DFT results

At the LDA level, NiCoZrSi2 in I-4m2 shows a net magnetic moment of 0.07 μB per atom.
At the HSE06 level, wurtzite CdO in P63mc (-1% uniaxial strain along [1-100]) shows a calculated smallest direct gap of 0.865 eV. As measured, unstrained CdO (Fm-3m) has a smallest direct gap of 2.3 eV (approximate).
At the HSE06 level, SnZnAu2S3Te in Cm (remark: doubtful) shows a calculated smallest direct gap of 0.488 eV.
At the r²SCAN level, In2Al2PSb3 in P3m1 shows a calculated band gap of 0.00 eV.